DFT results

formula, space group, system, theory, remark, result
barium lead gallium oxide (BaPb3Ga4O10), P1, -, DFT-PBEsol, -, bulk modulus B_0 63 GPa
Cd3Mg4S6Se, R3m, -, PET-MAD-S 1.6 (machine-learned potential), -, bulk modulus B_0 57 GPa
Nb6As5P, P-62m, on the lattice of Mo6As5P, MS0, -, electronic DOS in a window of about ±0.4 eV centered on the Fermi energy 0.261 states/eV per atom
Cs3TeO4F, P-43m, -, DFT (r2SCAN), -, volume 26.2 A^3/atom
hafnium platinum sulfide (HfPt3S8), P-3m1, on the lattice of TiPt3S8, rVV10, -, calculated band gap E_g 0.22 eV
InSc3Ag2, P4/mmm, -, hybrid DFT (HSE06), -, electronic DOS in a window of about ±0.4 eV centered on the Fermi energy 0.545 states/eV per atom
yttrium silver selenide (YAgSe2), P-3m1, -, mTASK, -, orientationally averaged effective hole mass (harmonic average) 0.370 m0
RhCu2Al4, R-3m, -, hybrid DFT (HSE06), -, volume 14.4 A^3/atom
TaCo2B2, I4/mmm, -0.75% biaxial strain in the (110) plane, DFT-PBEsol, -, volume 9.3 A^3/atom
ordered In0.4Al0.6As, I-4m2, -, DFT-PBEsol, without LO-TO splitting, highest optical phonon frequency at Γ 365 1/cm
cadmium mercury beryllium sulfide (Cd2HgBeS4), R3m, -, hybrid DFT (HSE06), -, calculated band gap E_g 1.91 eV
Be2Zn3SSe4, R3m, at 4 GPa, DFT-PBEsol, -, volume 18.6 A^3/atom
zinc tungsten nitride (Zn3WN4), I-42m, -3% biaxial strain in the (100) plane, GLLB-SC, -, calculated minimum direct band gap 3.454 eV
NiCo5, P2/m, -, EAM (force field), -, Hill shear modulus 64.85 GPa; Hill-averaged Young's modulus 173.4 GPa; Poisson's ratio (Voigt–Reuss–Hill average) 0.337; polycrystalline longitudinal sound velocity 5.481 km s⁻¹; transverse sound velocity v_t of the polycrystalline aggregate 2.716 km s⁻¹; Θ_D (elastic) 406.6 K
Zn6S2SeTe3, P3m1, -, DFT (r2SCAN), -, orientationally averaged effective hole mass (harmonic average) 0.304 m0
BaSrSc4S4Se4, C222, -, vdW-DF3-opt1, -, electron effective mass 0.80 m0